First-principles data

## tetragonal Au$_{2}$Ta$_{3}$ (space group I4/mmm)
r²SCAN results
density of states within about 0.4 eV of the Fermi level: 0.558 states/eV per atom

## rhombohedral PtPd$_{2}$Te$_{6}$ (space group R$\bar{3}$)
GGA-PBEsol results
density of states within about 0.4 eV of the Fermi level: 0.467 states/eV per atom
shear modulus (Hill average): 33.27 GPa
Young's modulus (Hill average): 86.04 GPa
highest zone-centre vibration of the computed cell: 183.1 cm⁻¹
energy of mixing from PdTe2 and PtTe2 in the P-3m1 structure: 2.155 meV/atom
Poisson's ratio (Hill average): 0.293

## hexagonal MoTiCN (space group P$\bar{6}$)
GGA-PBEsol results
density of states within about 0.4 eV of the Fermi level: 0.450 states/eV per atom

## tetragonal Ru$_{4}$FeMnTa$_{2}$ (space group I4/mmm)
r²SCAN results
density of states within about 0.4 eV of the Fermi level: 0.505 states/eV per atom
spin polarisation near the Fermi level: 32.63 %
shear modulus (Hill average): 115.5 GPa
Young's modulus (Hill average): 299.0 GPa
highest zone-centre vibration of the computed cell: 269.4 cm⁻¹
largest spin moment on one atom: 3.795 μB